First-principles data

Mn2Si (#71) was studied in r²SCAN, where its largest magnetic moment from the spin density integrated over an atomic sphere equals 3.05 μ_B. La3Y2Sb3 (#193) was studied in r2SCAN+rVV10, where its largest magnetic moment from the spin density integrated over an atomic sphere equals 0.33 μ_B. Within r2SCAN+rVV10, NaLiOsBr6 (#163) is found to have a largest magnetic moment from the spin density integrated over an atomic sphere of 1.23 μ_B. Within r2SCAN+rVV10, AuInCrTe3 (Cmcm) is found to have a largest magnetic moment from the spin density integrated over an atomic sphere of 3.29 μ_B and an energy of the lowest competing magnetic order relative to the lowest altermagnetic order of -31 meV per magnetic atom. Within r²SCAN, La5Ge3 (#140) is found to have a largest magnetic moment from the spin density integrated over an atomic sphere of 0.11 μ_B. Zr3Co2Sn3 (#63) was studied in r²SCAN, where its largest magnetic moment from the spin density integrated over an atomic sphere equals 1.26 μ_B and its energy of the lowest competing magnetic order relative to the lowest altermagnetic order equals -46 meV per magnetic atom. Sr2W3O10 (#12) was studied in r2SCAN+U, where its largest magnetic moment from the spin density integrated over an atomic sphere equals 0.39 μ_B. ScTi2Ga2 (#127) was studied in r²SCAN, where its largest magnetic moment from the spin density integrated over an atomic sphere equals 1.00 μ_B and its energy of the lowest competing magnetic order relative to the lowest altermagnetic order equals -30 meV per magnetic atom. Within r2SCAN+U, SrCaFe(PO4)2 (P-1) is found to have a largest magnetic moment from the spin density integrated over an atomic sphere of 3.38 μ_B. Within r²SCAN, Mg3Zr (#221) is found to have a largest magnetic moment from the spin density integrated over an atomic sphere of 0.91 μ_B. Sc4TiIn3 (I4/mmm) was studied in r²SCAN, where its largest magnetic moment from the spin density integrated over an atomic sphere equals 1.89 μ_B. NaTcO(PO4) (#15) was studied in r²SCAN, where its largest magnetic moment from the spin density integrated over an atomic sphere equals 1.39 μ_B and its energy of the lowest competing magnetic order relative to the lowest altermagnetic order equals -9.3 meV per magnetic atom.